RbInAsH in P3m1 by PBEsol (remark: doubtful) => low-frequency dielectric constant 12.6